Computed values

- NiSn4 (P4/nbm): r2SCAN (remark: doubtful: it relaxed to a cell whose proportions differ from the given one's by over 8%) density of states within about 0.4 eV of the Fermi energy 0.395 states/eV per atom
- CrFe4Rh (F-43m, cubic), point defect Rh_Cr^{0}, 24-atom supercell: LDA (remark: doubtful) density of states within about 0.4 eV of the Fermi energy 1.158 states/eV per atom, spin polarization ratio near the Fermi energy 13.50 %, total spin moment ms of the cell 22.56 μ_B, largest single-site spin moment (m_max) 1.862 μ_B
- Ti2NbCN2 (I4/mmm, tetragonal): HSE06 density of states within about 0.4 eV of the Fermi energy 0.298 states/eV per atom
- Mo2CrRuN4 (P-3m1, trigonal), point defect Cl_N (next to 3 Mo and 3 Ru), 1 out of 16: HISS density of states within about 0.4 eV of the Fermi energy 0.208 states/eV per atom, spin polarization ratio near the Fermi energy -22.45 %, total spin moment ms of the cell 5.694 μ_B, largest single-site spin moment (m_max) 2.961 μ_B
- RhPt3Zn4 (P4/mmm, tetragonal): r2SCAN+SOC density of states within about 0.4 eV of the Fermi energy 0.233 states/eV per atom
- BiAsSe (Pnma, orthorhombic): PBEsol density of states within about 0.4 eV of the Fermi energy 0.132 states/eV per atom
- HfRh4Zn2Al (P4/mmm, tetragonal), point defect In_Al, 1 out of 4: r2SCAN+D3(BJ) density of states within about 0.4 eV of the Fermi energy 0.230 states/eV per atom
- ordered VCl1.5Br1.5 (P-62m, hexagonal), point defect Mg_V, 1 out of 6: r2SCAN+D3(BJ) density of states within about 0.4 eV of the Fermi energy 0.455 states/eV per atom, spin polarization ratio near the Fermi energy 99.95 %, total spin moment ms of the cell 9 μ_B, largest single-site spin moment (m_max) 1.957 μ_B
- TaWS2Se2 (R3m), As substituting for S (next to 3 W), 25% As: LDA density of states within about 0.4 eV of the Fermi energy 0.553 states/eV per atom
- MnFe3Al4 (P4/mmm, tetragonal), point defect Cr_Fe (site 2 of 2), 1 out of 12: PBEsol density of states within about 0.4 eV of the Fermi energy 0.989 states/eV per atom, spin polarization ratio near the Fermi energy -50.87 %, total spin moment ms of the cell 17.27 μ_B, largest single-site spin moment (m_max) 2.356 μ_B
- RuIr3 (C2/m), neutral Ir vacancy (site 1 of 3), 32-atom cell: PBEsol density of states within about 0.4 eV of the Fermi energy 0.949 states/eV per atom
- ScZr4Se8 (R-3m, rhombohedral), point defect V_Se^{0} (3-fold site), 26-atom supercell: HSEsol density of states within about 0.4 eV of the Fermi energy 0.411 states/eV per atom
- YSb4Te7 (P-3m1, trigonal): r2SCAN+D3(BJ) density of states within about 0.4 eV of the Fermi energy 0.421 states/eV per atom
- CuCN2 (Cmcm), sheet, 2 layers: r2SCAN (remark: doubtful) density of states within about 0.4 eV of the Fermi energy 0.198 states/eV per atom
- Mn2Ag13Bi6O18 (R3m, rhombohedral), dopants on mutually distant sites: SCAN+rVV10 density of states within about 0.4 eV of the Fermi energy 0.051 states/eV per atom, spin polarization ratio near the Fermi energy 18.96 %, total spin moment ms of the cell 7 μ_B, largest single-site spin moment (m_max) 4.238 μ_B
- full-Heusler ScNi2In: PBEsol density of states within about 0.4 eV of the Fermi energy 0.661 states/eV per atom
- Mg2In3MnS8 (R-3m, rhombohedral): HSE06 density of states within about 0.4 eV of the Fermi energy 0.130 states/eV per atom, spin polarization ratio near the Fermi energy 99.87 %, largest single-site spin moment (m_max) 4.213 μ_B
- Zr2Cu2Zn (P4/mbm), In substituting for Zn, 1 in 6: HSE06 density of states within about 0.4 eV of the Fermi energy 0.619 states/eV per atom
- Nb2BAs (P6_3/mmc, hexagonal), point defect Sb_As, 1 out of 8: PBEsol density of states within about 0.4 eV of the Fermi energy 0.311 states/eV per atom
- L10 TiAl, point defect Ag_Ti, 1 out of 16: LDA density of states within about 0.4 eV of the Fermi energy 0.895 states/eV per atom
- Y4As2PSb (Cmmm, orthorhombic): MS-B86bl density of states within about 0.4 eV of the Fermi energy 0.127 states/eV per atom
- Hf8Ni4AsP3 (Cm, monoclinic): HISS density of states within about 0.4 eV of the Fermi energy 0.391 states/eV per atom
- Heusler TiCu2Al, point defect Ru_Ti, 1 out of 8: HSE06 density of states within about 0.4 eV of the Fermi energy 0.357 states/eV per atom
- ZrIrIn5 (P4/mmm), neutral Ir vacancy, 28-atom cell: HSE06 density of states within about 0.4 eV of the Fermi energy 0.353 states/eV per atom
- NaCl-type HfC: rVV10 density of states within about 0.4 eV of the Fermi energy 0.139 states/eV per atom
- alpha-Sr2VO4, point defect Gd_V, 1 out of 5: r2SCAN density of states within about 0.4 eV of the Fermi energy 0.184 states/eV per atom, spin polarization ratio near the Fermi energy 94.76 %, total spin moment ms of the cell 10 μ_B, largest single-site spin moment (m_max) 6.843 μ_B
- BaMo6Te8 (R-3, rhombohedral), point defect C_i^{0}, 30-atom supercell: HSE06 (remark: doubtful: the average over energy may be far from the value at the Fermi level itself, and can even change the other way) density of states within about 0.4 eV of the Fermi energy 0.240 states/eV per atom
- SrCaIr2Si2 (P4mm, tetragonal): r2SCAN+rVV10 density of states within about 0.4 eV of the Fermi energy 0.442 states/eV per atom
- Pt6PdSn (P4/mmm, tetragonal): rev-vdW-DF2 density of states within about 0.4 eV of the Fermi energy 1.016 states/eV per atom
- RhCo5Pt2 (I4/mmm, tetragonal), point defect V_Pt^{0}, 32-atom supercell: PBEsol density of states within about 0.4 eV of the Fermi energy 1.267 states/eV per atom, spin polarization ratio near the Fermi energy -47.51 %, total spin moment ms of the cell 40.15 μ_B, largest single-site spin moment (m_max) 1.927 μ_B
- Zr4MoIn3 (P4/mmm, tetragonal), point defect Hf_Zr (13-fold site), 1 out of 16: r2SCAN density of states within about 0.4 eV of the Fermi energy 0.603 states/eV per atom
- Ag5Pb2O6 (P-31m, trigonal), point defect Bi_Ag (3-fold site), 1 out of 10: vdW-DF3-opt1 density of states within about 0.4 eV of the Fermi energy 0.246 states/eV per atom